Computed values

We ran rev-vdW-DF2 on Rh(cyclo-CCHCHCHCH)(CH2CHCHCH2)* → Rh(CH2CHCHCH2)* + cyclo-CCHCHCHCH* on Rh(100) and found that its d(Rh–C) at the transition state for the bond being cleaved is 2.96 Å, its rigid-slab imaginary frequency at the first-order saddle point, given as a positive number is 45 1/cm, its q_ads(TS), net Bader charge is -0.36 e and its zero-point vibrational energy correction to the forward reaction barrier is -0.02 eV.